[PBEsol ΔSCF on r²SCAN+rVV10 geometries] bare (100)-oriented silicon surface with asymmetric dimers in a primitive (2×2) pattern, surface Si atom (bonded to 3 Si, and to O of the adsorbate; 0.3 Å below the adsorbate-free surface's top heavy atom) beside reacted MoOCl4 (split into Cl2MoO (on Si) and 2 × Cl (on Si)), adsorbate coverage of 0.85 per nm² (remark: its lab check passed, but had no case like this; other products may be lower): EB(Si 2p3/2) (adsorbate-free surface E_vac = 0, calibrated to one experimental line) = 105.48 eV, ΔBE(Si 2p3/2) vs. the substrate peak = 1.14 eV
[PBEsol ΔSCF on r²SCAN+rVV10 geometries] SiO2 (amorphous, dried, strained and exposed Si, free OH: 1.4/nm²), surface Si atom (bonded to 3 O, and to Cl of the adsorbate; 1.5 Å below the adsorbate-free surface's top heavy atom) beside reacted ZrCl4 (split into Cl3Zr (on O) and Cl (on Si)), adsorbate coverage of 0.69 per nm² (remark: its lab check passed, but had no case like this; one small patch, and a learned potential made the glass; the surface is metastable, as it has a lower form; other products may be lower): EB(Si 2p3/2) (adsorbate-free surface E_vac = 0, calibrated to one experimental line) = 108.92 eV, ΔBE(Si 2p3/2) vs. the substrate peak = 0.34 eV
[RPBE ΔSCF on r²SCAN+rVV10 geometries] bare NiSi(010), in the setting Pnma, whose b is the shortest axis, surface Si atom (bonded to 4 Ni and Si, and to O of the adsorbate; level with the adsorbate-free surface's top heavy atom) beside intact adsorbed EtCOOH, coverage 0.89 per nm² (remark: its lab check passed, but had no case like this; the thin slab distorts; the surface is metastable, as it has a lower form; at best metastable, as a reacted form is lower; a bond of the surface opens): Si 2p3/2 BE (vs. EF, one-point calibration to experiment) = 99.79 eV, ΔBE(Si 2p3/2) vs. the substrate peak = 0.11 eV